Simulation summary

According to PBE+D3(BJ), Ta2Nb2Se5Te3 (P3m1) has a mean atomic volume of 22.8 Å³/atom.